RbCuCoF6 in P1 by r2SCAN+U → magnetization M 0.0 μB per atom
In2RuO5 in P-3m1, #164 by r2SCAN → calculated min. direct gap 0.40 eV